First-principles data

1. Mn3CoB4(101) surface in Pm: r2SCAN (remark: on the Co side of (101), O next to Mn, H to Co and Mn) ΔE‡_diss(H2O*, r²SCAN) 0.29 eV
2. La5Sn2Te2(100) surface in Cmce: r2SCAN (remark: on (100), O next to La, H to La and Sn) ΔE‡_diss(H2O*, r²SCAN) 0.30 eV, ETS for H2O dissociation in r2SCAN -0.467 eV
3. D022 TiAl3(112) surface: r2SCAN (remark: on (112), next to Ti) ΔE‡_diss(H2O*, r²SCAN) 0.64 eV, ETS for H2O dissociation in r2SCAN -0.077 eV
4. Mg2Pt5Ge in Pbam, (201) surface: r2SCAN (remark: on (201), O next to Mg, H to Pt) ΔE‡_diss(H2O*, r²SCAN) 0.78 eV, ETS for H2O dissociation in r2SCAN -0.061 eV
5. Zr3N2(01-15) surface in R-3m: r2SCAN (remark: on (01−15), nearest to Zr) ΔE‡_diss(H2O*, r²SCAN) 0.24 eV, ETS for H2O dissociation in r2SCAN -0.552 eV
6. Hf3Ti7Ga3Sb3(0001) surface in P-62m: r2SCAN (remark: on the Ti side of (0001), next to Ti) ΔE‡_diss(H2O*, r²SCAN) 0.21 eV, r²SCAN co-adsorption energy of adjacent H2O fragments -2.75 eV, ETS for H2O dissociation in r2SCAN -0.774 eV
7. Nb3Ni(111) surface in Pm-3n: r2SCAN (remark: on (111), nearest to Nb and Ni) ΔE‡_diss(H2O*, r²SCAN) 0.31 eV, r²SCAN co-adsorption energy of adjacent H2O fragments -2.15 eV, ETS for H2O dissociation in r2SCAN -0.72 eV
8. A15 Nb3Sb(211) surface: r2SCAN (remark: on (211), next to Nb) ΔE‡_diss(H2O*, r²SCAN) 0.36 eV, r²SCAN co-adsorption energy of adjacent H2O fragments -2.41 eV, ETS for H2O dissociation in r2SCAN -0.618 eV
9. C40 VSi2(11-21) surface: r2SCAN (remark: on (11−21), O next to V, H to Si and V) ΔE‡_diss(H2O*, r²SCAN) 0.82 eV, r²SCAN co-adsorption energy of adjacent H2O fragments -1.21 eV, ETS for H2O dissociation in r2SCAN -0.078 eV
10. Ta5GeSi2(112) surface in I4/mcm: r2SCAN (remark: on the Ta2Si side of (112), next to Ta) ΔE‡_diss(H2O*, r²SCAN) 0.30 eV, ETS for H2O dissociation in r2SCAN -0.842 eV, r²SCAN co-adsorption energy of adjacent H2O fragments -2.85 eV
11. Ac5SnTe4 in I4/m, (001) surface: r2SCAN (remark: on (001), O next to Ac, H to Ac and Sn) ΔE‡_diss(H2O*, r²SCAN) 0.52 eV, ETS for H2O dissociation in r2SCAN -0.285 eV
12. Mn11Ge8(001) surface in Pnma: r2SCAN (remark: on (001), next to Mn) ΔE‡_diss(H2O*, r²SCAN) 0.75 eV, r²SCAN co-adsorption energy of adjacent H2O fragments -1.09 eV, ETS for H2O dissociation in r2SCAN -0.077 eV
13. Co4Cd(121) surface in I4/m: r2SCAN (remark: on (121), next to Co) ΔE‡_diss(H2O*, r²SCAN) 0.65 eV, dissociative adsorption barrier of gas-phase H2O (r2SCAN) 0.13 eV, r²SCAN co-adsorption energy of adjacent H2O fragments -0.98 eV, ETS for H2O dissociation in r2SCAN 0.125 eV
14. ZrCoGe in Pnma, (101) surface: r2SCAN (remark: on (101), O next to Zr, H to Ge and Zr) ΔE‡_diss(H2O*, r²SCAN) 0.55 eV, r²SCAN co-adsorption energy of adjacent H2O fragments -1.45 eV, ETS for H2O dissociation in r2SCAN -0.42 eV
15. ZrPd5Si(001) surface in P4/mmm: r2SCAN (remark: on (001), O next to Si, H to Pd) ΔE‡_diss(H2O*, r²SCAN) 0.50 eV, dissociative adsorption barrier of gas-phase H2O (r2SCAN) 0.23 eV, r²SCAN co-adsorption energy of adjacent H2O fragments -1.58 eV, ETS for H2O dissociation in r2SCAN 0.234 eV
16. Nb7Ru6B8(10-10) surface in P6/m: r2SCAN (remark: on (10−10), O nearest to Nb, H to Ru) ΔE‡_diss(H2O*, r²SCAN) 0.17 eV, ETS for H2O dissociation in r2SCAN -0.846 eV
17. Ga3Se4 in P-43m, (100) surface: r2SCAN (remark: on (100), O next to Ga, H to Se) ΔE‡_diss(H2O*, r²SCAN) 1.15 eV, dissociative adsorption barrier of gas-phase H2O (r2SCAN) 0.46 eV, r²SCAN co-adsorption energy of adjacent H2O fragments 0.40 eV, ETS for H2O dissociation in r2SCAN 0.462 eV
18. MgZr3N(100) surface in Pm-3m: r2SCAN (remark: on the Zr2N side of (100), nearest to Zr) ΔE‡_diss(H2O*, r²SCAN) 0.32 eV, ETS for H2O dissociation in r2SCAN -0.405 eV
19. B20 MnGe(110) surface: r2SCAN (remark: on (110), next to Mn) ΔE‡_diss(H2O*, r²SCAN) 0.91 eV, dissociative adsorption barrier of gas-phase H2O (r2SCAN) 0.52 eV, r²SCAN co-adsorption energy of adjacent H2O fragments -0.38 eV, ETS for H2O dissociation in r2SCAN 0.52 eV
20. TiNi4Ga3(110) surface in Im-3m: r2SCAN (remark: on the TiNi2Ga side of (110), O next to Ti, H to Ni and Ti) ΔE‡_diss(H2O*, r²SCAN) 0.37 eV, ETS for H2O dissociation in r2SCAN -0.686 eV, r²SCAN co-adsorption energy of adjacent H2O fragments -1.75 eV
21. In2Ir2O7 in Fd-3m, (111) surface: r2SCAN (remark: on the second side of (111), O next to Ir, H to Ir and O) ΔE‡_diss(H2O*, r²SCAN) 0.25 eV, ETS for H2O dissociation in r2SCAN -0.76 eV
22. Hf3Ge2 in P4/mbm, (211) surface: r2SCAN (remark: on (211), O next to Hf, H to Ge and Hf) ΔE‡_diss(H2O*, r²SCAN) 0.22 eV, ETS for H2O dissociation in r2SCAN -1.169 eV
23. NbRhGe(210) surface in Pnma: r2SCAN (remark: on (210), O next to Nb, H to Nb and Rh) ΔE‡_diss(H2O*, r²SCAN) 0.67 eV, ETS for H2O dissociation in r2SCAN -0.28 eV, r²SCAN co-adsorption energy of adjacent H2O fragments -1.93 eV
24. rock salt TiC(100) surface: r2SCAN (remark: on (100), O next to Ti, H to C and Ti) ΔE‡_diss(H2O*, r²SCAN) 0.54 eV, ETS for H2O dissociation in r2SCAN -0.03 eV